Simulation summary

[GGA-PBEsol] PuMg2 (Fd-3m): volume per atom = 24.6 Å³/atom
[SevenNet-0 (machine-learned potential)] Mn3Co2IrSi6 (C2/m): isotropic shear modulus μ (Hill approximation) = 43.76 GPa, E_VRH = 121.8 GPa, VRH Poisson's ratio = 0.392, longitudinal wave velocity of the polycrystalline aggregate = 5.630 km/s, polycrystalline transverse sound velocity = 2.374 km/s, θD^el = 354.4 K
[r²SCAN] MoIr (Pmma): volume per atom = 14.8 Å³/atom
[PET-OMAD-S (machine-learned potential)] Sc2AsSb (R-3m), +1.5% biaxial strain in the (10-10) plane: volume per atom = 22.3 Å³/atom